{"compound": "P at the Mo/SiO2 coincidence phase boundary, (110) plane of Mo against the O-terminated (0001) plane of α-quartz SiO2", "system": "most stable solute position, Γ = 1/1.19 atoms/nm², 17:6 interface supercell, twisted by 4.7°, SiO2 lattice strained -0.9% and -4.3%", "method": "DFT (r2SCAN)", "remark": "an idealized interface, with no sites tried inside the SiO2; the partner has distorted", "shortest P-Mo distance from the solute [Å]": 2.48, "shortest P-O distance from the solute [Å]": 3.27, "Bader charge of the P solute [e]": -0.89, "Voronoi volume of the P solute [Å³]": 16.2}
{"compound": "non-defect O atom near the interface of a-InGaZn4O7 with an a-HfO2 overlayer", "system": "1.8 Å into the amorphous HfO2 from interface 2, total charge +1, reaction: O-H → H on another O, sought towards the channel's middle", "method": "r²SCAN + harmonic transition-state theory", "remark": "one path at one site in one model; only H's modes are counted; no tunnelling; not checked against measurements", "kinetic isotope effect on the forward rate, hydrogen over deuterium (at 125 °C)": 3.8, "kinetic isotope effect on the forward rate, hydrogen over deuterium (at 400 °C)": 2.4}
{"compound": "amorphous Al2O3 with 7.2 F atoms/nm²", "system": "surface F atom (bonded to Al, and to Al of the adsorbate; 0.6 Å below the adsorbate-free surface's top heavy atom; one of 2 alike) beside reacted AlMe3 (split into C2H6Al (on F) and CH3 (on Al)), surface coverage 0.90 nm⁻²", "method": "HSE06 ΔSCF on r²SCAN+rVV10 geometries", "remark": "its lab check passed, but had no case like this; one small patch, and a learned potential made the glass; the surface is metastable, as it has a lower form; other products may be lower", "core-level F 1s binding energy (from the vacuum level of the adsorbate-free surface, calibrated to one measured line) [eV]": 693.64}
{"compound": "TiN(001)/amorphous HfO2/TiN(001)", "system": "Ti atom (bonded to 1 O at 1.89 Å and 5 N at 2.05 to 2.16 Å; bonded to the added O; in the electrode's outer plane) at interstitial O (1.7 Å into the amorphous HfO2 from the electrode's outer plane) in a stack", "method": "LAK ΔSCF on r²SCAN geometries", "remark": "atoms' shifts narrowly missed their lab check; one small model of the interface; the stack has a lower, rebuilt form; includes a wider rearrangement of the stack; atoms move off their sites", "core-level Ti 2p3/2 binding energy (from the Fermi level, calibrated to one measured line) [eV]": 455.23, "core-level Ti 2p binding-energy shift (relative to the mean line inside the electrode without the defect) [eV]": 0.18}